Zr3CuAu2Ga3Sn3 (P-1), -1% biaxial strain in the (010) plane by HSE06 -> mean density of states in a window of roughly ±0.4 eV centred on E_F 0.315 states/eV per atom, strain energy 2.095 meV per atom, mean in-plane stress σ_∥ (positive = tensile) -1.780 GPa
Nb6C2ON3 (Cm), (001) biaxial strain, ε = -1.2% by MS-PBEl -> mean density of states in a window of roughly ±0.4 eV centred on E_F 0.149 states/eV per atom
Ta2V2WRu (P4mm) by rMS-RPBEl -> mean density of states in a window of roughly ±0.4 eV centred on E_F 0.664 states/eV per atom, enthalpy of mixing ΔH_mix from the P4/mmm end members Ta4WRu and V4WRu 18.52 meV per atom
NbMo2W (P4/mmm) by r²SCAN -> mean density of states in a window of roughly ±0.4 eV centred on E_F 0.467 states/eV per atom, frequency of the highest optical mode at Γ in the computed cell 276.6 1/cm, enthalpy of mixing ΔH_mix from the P4/mmm end members NbW3 and NbMo3 -24.15 meV per atom
Rh3Pd3Zn3InGa2 (Cmm2) by HSE06 -> mean density of states in a window of roughly ±0.4 eV centred on E_F 0.257 states/eV per atom
SnGe7C4 (P3m1) by r2SCAN+rVV10 -> mean density of states in a window of roughly ±0.4 eV centred on E_F 0.137 states/eV per atom
CaPd2As4 (I4/mmm) by optB86b-vdW -> mean density of states in a window of roughly ±0.4 eV centred on E_F 0.377 states/eV per atom
Ti6InBi (P-6m2) by HSE03 -> mean density of states in a window of roughly ±0.4 eV centred on E_F 0.936 states/eV per atom, frequency of the highest optical mode at Γ in the computed cell 270.9 1/cm
LaLuSbBi (Cm) by PBEsol -> mean density of states in a window of roughly ±0.4 eV centred on E_F 0.195 states/eV per atom, frequency of the highest optical mode at Γ in the computed cell 142.2 1/cm
ordered Mg2Pd3Sb0.5As0.5 (C2/m) by SOGGA11 -> mean density of states in a window of roughly ±0.4 eV centred on E_F 0.368 states/eV per atom, enthalpy of mixing ΔH_mix from the P-3m1 end members Mg2Pd3Sb and Mg2Pd3As 0.071 meV per atom
Zr2Pd4HgAu (Cmmm) by r²SCAN -> mean density of states in a window of roughly ±0.4 eV centred on E_F 0.423 states/eV per atom, frequency of the highest optical mode at Γ in the computed cell 207.9 1/cm, enthalpy of mixing ΔH_mix from the I4/mmm end members ZrPd2Au and ZrPd2Hg -0.192 meV per atom
LaY3Ag2 (P4/mmm) by PBEsol -> mean density of states in a window of roughly ±0.4 eV centred on E_F 1.107 states/eV per atom